formula	system	theory	remark	result
interstitial O at the coincidence interface of NiAl(110) with two sheets of graphene	one solute atom per 1.04 nm², matched at 9:20 surface cells, rotated by 30°, graphene strained by 0.8% and -1.2%	r2SCAN+rVV10	not checked against measurements; an idealized interface, with no sites tried inside the graphene	EFS^seg, bulk NiAl interstitial site to NiAl fracture surface (negative if bound) -2.65 eV
interstitial B at the coincidence interface of NiAl(110) with bcc Ta(110)	one solute atom per 0.70 nm², matched at 2:3 surface cells, rotated by 0°, Ta strained by 0.1% and 0.1%	r²SCAN	not checked against measurements; an idealized interface, with no sites tried inside the Ta; the conductor would break within itself first	free-surface segregation energy from an interstitial site in bulk NiAl (negative if bound) (solute on the Ta fracture surface) -3.17 eV